Computed values

Formula	Space group	Case	Method	Remark	Result
BiSbTe3	-	sheet, +1.5% biaxial strain in its plane	HSE06@PBE	-	valence band maximum below the vacuum level 5.41 eV
YAlN2	No. 156	-	DFT (PBEsol)	-	hole conductivity effective mass (directional harmonic mean) 1.718 m_e
ordered SnS0.25Se0.75	No. 6	uniaxially strained by +2% along [001], zero transverse strain	rev-vdW-DF2	-	strain energy 1.609 meV/atom; σ (uniaxial, tension positive) 0.978 GPa
TaMo2CrN4	No. 156	under 9 GPa pressure	r2SCAN meta-GGA	doubtful	mean atomic volume 9.6 Å^3/atom